Crystal & System & Method & Remark & Result \\
\hline
CH$_3$ on TiN(111) with surface NH groups at full coverage in the next nitrogen lattice positions & coverage 1.08 per nm², intact & r2SCAN+rVV10 & an idealized termination; at best metastable, as a reacted form is lower in r2SCAN+rVV10; a bond of the surface opens & deformation energy of the substrate 1.37 eV; deformation energy of the adsorbate 0.44 eV; interaction energy (E$_{int}$) of the distorted fragments, adsorbate and surface -3.11 eV; E$_c$^nl contribution to E$_{ads}$ -0.18 eV; adsorption ΔZPE 0.23 eV; harmonic wavenumber of the highest-frequency adsorbate mode 2967 cm⁻¹ \\
3C-CSi & Be atom occupying a C lattice site (BeC), with the pure elements as reservoirs & hybrid DFT (HSE06) & not checked against measurements & defect formation energy E^f for a mid-gap Fermi level 5.65 eV; most stable charge state with the Fermi level at midgap 2 e; defect formation energy at the valence band maximum (q = +4) 1.76 eV; defect formation energy at the valence band maximum (q = +3) 2.56 eV; defect formation energy at the valence band maximum (q = +2) 3.42 eV; defect formation energy at the valence band maximum (q = +1) 4.64 eV \\
Ru(acac)(CO)2 adsorbed on Ru/Si-terminated CsCl-type RuSi(110) & acac: acetylacetonate & rev-vdW-DF2 & - & net QTAIM charge on the adsorbate -0.72 e; adsorption-induced work function shift Δφ for a surface area of 1.7 nm² per adsorbate -0.31 eV; highest adsorbate normal-mode frequency (harmonic approximation) 3058 cm⁻¹ \\
Fd-3m silicon host with thallium impurities at 3.12% occupancy of the Si site (1.5×10²¹ cm⁻³) & periodic array of neutral dopants, at the undoped r2SCAN lattice, no spin-orbit coupling & DFT (r2SCAN) & not checked against measurements & Fermi level depth below the valence band maximum (undoped host, rigid-band approximation, same hole concentration) 0.396 eV; N(E$_F$) of the undoped host with rigid bands at the same hole concentration 6.3e+21 per eV per cm³ \\
the gas-phase dissociation OsCp → Os + Cp & - & ωB97M-V//ωB97X-D3(BJ) & not checked against measurements; unsure, as CCSD(T) disagrees; a structure keeps a stray imaginary mode & BDE at 0 K 3.05 eV \\
zircon-type O$_4$SiZr & N atom occupying an O lattice site (NO), charge 0, spin 1/2, about Cs symmetry, nucleus: Zr with 7 O at 2.13 to 2.33 Å and 1 N at 2.28 Å, 2.28 Å from the atom with the most spin & hybrid DFT (HSE06) & - & ⁹¹Zr quadrupole coupling constant C$_Q$ -22.0 MHz; η$_Q$ 0.35; N↑ − N↓ in the atom's Voronoi cell -0.012 electrons; s-orbital spin population in the atom's PAW sphere -0.003 electrons; p-orbital spin population in the atom's PAW sphere -0.001 electrons; N$_d$↑ − N$_d$↓ in the atom's PAW sphere -0.011 electrons \\
H/InN(0001) & reaction SiH4(g) + H* → SiH3* + H2(g) (exchange with a surface group; the molecule's Si atom gives one of its own H atoms to the leaving group, and takes the surface's) at a surface In atom, H on three top atoms in four, 1.30 nm² cell & r2SCAN+rVV10 & not checked against measurements; the saddle covers only part of the step & transition-state energy relative to the adsorbed state 0.89 eV; relative energy of the transition state (zero = separated reactants) 0.39 eV; reverse barrier from the adsorbed products 0.93 eV \\
coherently strained Ni on Cu(110) & - & rev-vdW-DF2 & the same calculation in r2SCAN+rVV10 missed its lab check on wetting; the program warned about an electronic state & adsorption energy per atom of the first monolayer, free-atom reference (positive = exothermic) 4.38 eV \\
extra H2O (molecular or dissociated to form two hydroxyls) in amorphous InGaZnO$_4$ & at a site beside a void where it rests at charge 0 as two hydroxyls, with O bonded to Ga at 1.83 Å, Zn at 1.92 Å, and O bonded to Ga at 1.91 Å, In at 2.11 Å & DFT (r2SCAN) & a learned potential made the glass; not checked against measurements, and a related check on crystals missed; one site in one model; includes a lasting rearrangement of the glass & reaction energy for dissociation of the molecule into two hydroxyls -0.57 eV \\
amorphous SiO2 with 4.1 OH per nm² & reaction O-H* + Ru(tmm)(CO)3 → O-Ru(CO)3(tmm·H)* (Ru(tmm)(CO)3 = tricarbonyl(trimethylenemethane)ruthenium) at a full inhibitor layer of HCOOH (bound by HCOOH + OH* → CHO2* + H2O; 4.1 per nm²), less one molecule per cell,, 1.45 nm² cell, gas at 10 Pa & transition-state theory on r2SCAN+rVV10 & not checked against measurements; one patch of a glass that a learned potential made; the slab has a lower form; with estimated vibrations & k$_B$ T² d ln k/dT for the reaction from the adsorbed state at 250 °C 1.20 eV; base-10 logarithm of the Arrhenius A factor for reaction from the adsorbed precursor state in s⁻¹ at 250 °C 11.9; log10 k$_{fwd}$ (k$_{fwd}$ in s⁻¹, adsorbed reactant) at 250 °C 0.3; log10 of the back-reaction rate constant in s⁻¹ at 250 °C 5.0; log10(r$_{fwd}$ / s⁻¹) per site at 250 °C, reverse reaction neglected -8.4 \\
unsupported 8-cation-layer HfO$_2$ (100) slab cleaved from the tetragonal P42/nmc phase & indexed on a 3.6 × 3.6 × 5.2 Å cell, with 1 × (O added as a peroxide) on each face per 37 Å² cell & PBEsol on r2SCAN+rVV10 geometries & not checked against measurements & energy of the parent bulk crystal relative to the bulk monoclinic (P21/c) phase 134.8 meV per cation \\
single Cu adatom on a 2-ML pseudomorphic Co film on Cu(111) & - & r2SCAN+rVV10 & this method missed its lab check on metal adatoms; the added element's arrangement is assumed & adatom adsorption energy E$_{ads}$ (gas-phase atom as zero, negative if bound) -3.364 eV \\
amorphous phase of Ga$_2$O$_3$ & reaction Ga-O + H2O → Ga-OH + H-O of one molecule with one Ga-O bond, at one 1.79 Å bond picked for a low product, with the attacked Ga bonded to 4 O, and the leaving O to 2 Ga at an angle of 103° to the bond, with the molecule beside it, before it reacts & r2SCAN+rVV10 & a learned potential made the glass; other bonds change too & Ga–O distance (attacked atom to leaving atom) 1.83 Å; distance between the attacked Ga and the O of the molecule 3.29 Å; distance of the transferred hydrogen atom from the molecule's oxygen atom 1.08 Å; distance between the leaving O and the transferred H 1.41 Å \\
Si(100)-(2×1) surface with one OH and one H per dimer and all OH groups aligned on one side of the row & reaction Si-H* + MoO2Cl2 → Si-(MoO2Cl2·H)*, 1.18 nm² cell & rev-vdW-DF2//r2SCAN+rVV10 & not checked against measurements & reaction energy to the adsorbed products, relative to the separated reactants -0.70 eV \\
the reaction AlHF* → AlF* + H* on Rh(111) & - & harmonic transition-state theory on optB88-vdW//rev-vdW-DF2 & the same calculation in rev-vdW-DF2 missed its lab check on barriers & base-10 logarithm of the per-site reverse rate constant in s⁻¹ at 300 °C and unit coverages 12.7 \\
a-InGaO (In:Ga = 1:2) & Ga atom (bonded to 5 O and 1 H; to 5 O without the defect; 2.08 Å from the defect) at interstitial H (charge -1; as H on metal; nearest metals Ga at 1.5 Å, Ga at 2.1 Å, In at 2.8 Å, Ga at 2.8 Å and In at 2.9 Å) & DFT (r2SCAN) & not checked against measurements; a learned potential made the glass; usually not the lowest form at this charge; without the cell's charged background, about 0.2 eV higher per unit of positive charge; with the core hole its sign may differ & Ga 1s binding energy shift without final-state effects, relative to the Ga average in the defect-free film 0.01 eV; ΔE$_B$(Ga 1s, initial state) with respect to the same site in the defect-free cell -0.04 eV \\
atomic Co adsorbed on Si-terminated CoSi2(111) precovered with 2.7 Co per nm² & 1.12 nm² cell & rev-vdW-DF2 & this method missed its lab check on clean surfaces & formation energy with respect to Co(s) 0.04 eV; change in E$_{ads}$ with respect to the pristine surface (positive = less strongly bound) 0.27 eV \\
hydrogenated silicon nitride glass (SiN:H, H atomic fraction 20%) represented by Si$_{44}$N$_{62}$H$_{26}$ & one CO molecule & transition-state theory on rev-vdW-DF2 on r2SCAN+rVV10 geometries & not checked against measurements; the glass is a bond-switching model; for the intact gas, which may also react with the glass; uncertain by an order of magnitude or more; a real film may be far more permeable; in some cells what the saddle joins is unconfirmed, or the gas reacts beyond the saddle & log10 P (P in mol m⁻¹ s⁻¹ Pa⁻¹, dilute gas, 25 °C, median of 5 cells) -59.5; log10 P (P in mol m⁻¹ s⁻¹ Pa⁻¹, dilute gas, 200 °C, median of 5 cells) -43.4; log10 P (P in mol m⁻¹ s⁻¹ Pa⁻¹, dilute gas, 400 °C, median of 5 cells) -35.2 \\
the reaction Al(C2H5)3* + CoCl2* → Al(C2H5)3Cl* + CoCl* on Al/Co-terminated CoAl(110) & - & harmonic transition-state theory on optB88-vdW//rev-vdW-DF2 & the same calculation in rev-vdW-DF2 missed its lab check on barriers; only an estimate, as no saddle converged & log10 of the forward rate coefficient in s⁻¹ per surface site at 200 °C, for unit coverages of the reactants 12.1; log10 of the forward rate coefficient in s⁻¹ per surface site at 300 °C, for unit coverages of the reactants 12.1; log10 of the forward rate coefficient in s⁻¹ per surface site at 400 °C, for unit coverages of the reactants 12.0 \\
a-In–Ga–Zn–O with cation ratio In:Ga:Zn = 2:1:1 & Ga atom (bonded to 5 O; 3.19 Å from the defect) at interstitial H (charge -1; as H on metal; nearest metals In at 1.9 Å, In at 2.0 Å, Ga at 3.2 Å, Ga at 3.3 Å and In at 3.3 Å) & LAK on r2SCAN geometries & such values missed their lab check; a learned potential made the glass; usually not the lowest form at this charge & C_Q (e²qQ/h) of ⁷¹Ga 9.2 MHz \\
the gas-phase dissociative electron attachment e⁻ + MoO(Me-amd)2 → Mo(Me-amd)2⁻ (rearranged) + O & Me-amd: N,N'-dimethylacetamidinato & r2SCAN-D4//ωB97X-D3(BJ) & not checked against measurements & 0 K thermochemical threshold energy 7.49 eV \\
Sb-doped 3C-SiC (F-43m) with 3.12% of the C sites substituted (1.5×10²¹ cm⁻³) & periodic array of neutral dopants, at the undoped r2SCAN lattice, no spin-orbit coupling & LAK on r2SCAN geometries & not checked against measurements & E(lowest split CBM level, doped) − E$_{CBM}$(undoped) -0.666 eV; spectral weight of the lowest sublevel of the split CBM 31 %; energy of the second-lowest split conduction-band-edge level in the doped crystal relative to the undoped edge 0.052 eV; Bloch spectral weight of the next-to-lowest level of the split CB edge 66 % \\
C$_2$H$_2$ adsorbed on Ir(111) already carrying 3.9 C adatoms per square nanometre & 1.03 nm² cell & rev-vdW-DF2 & the search may have missed a lower arrangement of the layer & net QTAIM charge on the adsorbate -0.23 e; adsorption-induced work function change -0.46 eV; highest adsorbate normal-mode frequency (harmonic approximation) 3054 cm⁻¹ \\
a-In–Ga–Zn–O with cation ratio In:Ga:Zn = 1:4:1 & In atom (bonded to 5 O; 2.01 Å from the defect) at an O vacancy (charge 0; the missing O was bonded to 1 In and 2 Ga; nearest metals Ga at 1.6 Å, Ga at 1.7 Å, In at 2.0 Å, Ga at 3.0 Å and Ga at 3.3 Å) & DFT (r2SCAN) & not checked against measurements; a learned potential made the glass; with the core hole its sign may differ & In 1s binding energy shift without final-state effects, relative to the In average in the defect-free film 0.14 eV; ΔE$_B$(In 1s, initial state) with respect to the same site in the defect-free cell 0.39 eV \\